First-principles data

Ge(100)-(2×1), with one F on each dimer atom, etch step (*Ge)GeF3 + HCl(g) → *GeH + GeClF3(g) (HCl breaking the last Ge-Ge back bond; once the site has reacted with 2 F2), 1.28 nm² cell | r2SCAN+rVV10 (remark: not checked against measurements; may include the relief of strain in an etched pit; other bonds change too) | reaction energy from separated reactants to separated products: 1.38 eV | reaction energy from separated reactants to adsorbed products: 0.70 eV
PtSSe(Se-Pt-S)/PtSe2 on sliding AbC AcB → AbC BaC, PtSSe on top and its atoms listed from the bottom, sites lettered from the bottom, anions in capitals, strained to a common lattice | HSE06-D3(BJ) on r2SCAN+rVV10 geometries (remark: not checked against measurements) | change in electrostatic potential difference across the slab (vacuum above minus vacuum below): -163.7 mV | switchable vertical polarization in 2D (half the absolute difference in areal dipole density between the two states): 0.725 pC/m
bare Pd(111), C atom (bonded to 3 H and N; one of 4 alike) of intact adsorbed SiMe2(NMe2)2, coverage 0.95 per nm² | RPBE ΔSCF on r2SCAN+rVV10 geometries (remark: its lab check passed, but had no case like this) | EB(C 1s) (EF = 0, calibrated to one experimental line): 285.41 eV
bare tetragonal W2N(001), of the β-Mo2N type, ordered monolayer of the amine C18H39N (R-NH2 → RNH2*, R = octadecyl), 3.64 molecules per nm², 2 per cell | rev-vdW-DF2 (remark: this kind of calculation missed its lab check) | ML thickness (top atom of uncoated substrate to top atom of film, leaving out H): 16.2 Å